Computed values

B3LYP predicts that monoclinic Al3V3N8 in Pm, monoclinic has a computed min. direct gap of 2.091 eV.
GGA-PBE gives cubic Rb2MoO4 in Fd-3m, cubic a hole eff. mass (directional harmonic avg.) of 3.175 m₀, a Voigt–Reuss–Hill shear modulus of 18.24 GPa, an E_Hill of 47.06 GPa, an elastic stiffness constant C11 of 70.94 GPa and an elastic stiffness constant C12 of 20.56 GPa.
PET-OMAD-S (machine-learned potential) gives CuGaBiI in P63mc a formation energy per atom of 0.21 eV atom⁻¹.
GGA-PBE gives cubic Sc2La in Fd-3m, cubic a DOS within ~0.2 eV of EF of 3.681 states/eV per atom.